First-principles data

LaCuGe$_3$ in Cmmm / r2SCAN / reflectance at a wavelength of 450 nm 53 % / reflectance at a wavelength of 550 nm 55 % / reflectance at a wavelength of 633 nm 58 % / reflectance at a wavelength of 650 nm 59 %
AgMgMnCl$_6$ in P$\bar{3}$1c / r²SCAN+U / V$_{zz}$(Mn) 0.13 ×10²¹ V/m² / manganese electric field gradient (EFG) asymmetry parameter 0.00 / Mn NQCC (absolute value) 1.00 MHz / maximum manganese nuclear quadrupole resonance (NQR) frequency 0.301 MHz / V$_{zz}$(Cl) 11.8 ×10²¹ V/m² / chlorine electric field gradient (EFG) asymmetry parameter 0.97
Ba$_2$Pt$_4$Sb$_3$As in P$\bar{4}$m2 / r2SCAN / average volume per atom 23.6 Å³/atom
Mn$_2$TiS$_6$ in C2/m / r²SCAN+rVV10 shifted to the HSE06 gap / theoretical E$_{onset}$ − E$_g$ 0.13 eV / direct optical absorption onset E$_{onset}$ at 10 μm⁻¹ 1.41 eV / direct absorption coefficient at 589 nm 27 per μm / theoretical maximum power conversion efficiency of a 0.5 μm thick solar cell from direct absorption 23.9 %
NaLi2CuS2 in Ibam / r²SCAN shifted to the HSE06 gap / refractive index along the a axis at 589 nm 2.10 / n (E ∥ b, λ = 589 nm) 2.14 / n (E ∥ c, λ = 589 nm) 2.11
Au$_6$ZnSn in C2/m / r2SCAN (remark: elastically unstable) / elastic stiffness C46 1.6 GPa
HfZrCr$_4$ in F222 / r2SCAN / density of states at the Fermi level with spin-orbit coupling 0.51 per eV per atom / spin-orbit-corrected cohesive energy E$_{coh}$ 4.16 eV per atom
Ca$_6$AsP$_2$I$_3$ in C2/m / r²SCAN+rVV10 / m$_e$*[100] 0.44 m_e / effective mass of electrons along the crystallographic b axis 0.44 m_e / out-of-plane (⊥ ab) electron effective mass m* 0.50 m_e
LaPd$_2$Zn$_9$ in I4$_1$/amd / r2SCAN / 5d-projected electron count per La site in the occupied bands 3.0 / barycentre of the filled part of the La 5d band referenced to the Fermi energy -2.17 eV / 4f-projected electron count per La site in the occupied bands 0.2 / barycentre of the filled part of the La 4f band referenced to the Fermi energy -1.45 eV / 4d-projected electron count per Pd site in the occupied bands 9.6 / barycentre of the filled part of the Pd 4d band referenced to the Fermi energy -3.35 eV
C$_6$H$_{18}$Cl$_3$InO$_3$S$_3$ in P$\bar{1}$ / r²SCAN+rVV10 / conduction-band effective mass 6.70 m_e
Cd$_2$AuGaTe$_4$ in I$\bar{4}$2m / r²SCAN+rVV10 / 5d-projected electron count per Au site in the occupied bands 9.8 / band center ε_5d − E$_{VBM}$ of occupied Au states -3.58 eV / 4d-projected electron count per Cd site in the occupied bands 10 / band center ε_4d − E$_{VBM}$ of occupied Cd states -8.83 eV / 4s-projected electron count per Ga site in the occupied bands 1.2 / band center ε_4s − E$_{VBM}$ of occupied Ga states -7.48 eV
Cd$_3$MnS$_4$ in P$\bar{4}$3m / r²SCAN+rVV10 / average on-site plus induced spin moment μ$_s$ per Mn 5 Bohr magnetons
C$_6$H$_5$Cl$_2$NaO$_4$S in P2$_1$/c / r²SCAN+rVV10 / E$_{hull}$ 225 meV per atom / atomization energy per atom 4.66 eV per atom / density 1.89 g/cm^3
C$_{18}$H$_{12}$CrF$_6$ in P$\bar{1}$ / r²SCAN+rVV10 / V$_{zz}$(Cr) -3.68 ×10²¹ V/m² / chromium electric field gradient (EFG) asymmetry parameter 0.11 / Cr NQCC (absolute value) 13.3 MHz / maximum chromium nuclear quadrupole resonance (NQR) frequency 6.68 MHz
LaPt$_3$AuB in P6/mmm / r2SCAN / ε$_1$ at 633 nm -2.7 / imaginary dielectric function ε$_2$(633 nm) 18
Cs2AmCl6 in I4/mmm / r²SCAN+rVV10 shifted to the HSE06 gap / ordinary-ray index of refraction at a wavelength of 589 nm 1.58 / n (E ∥ c, λ = 589 nm) 1.66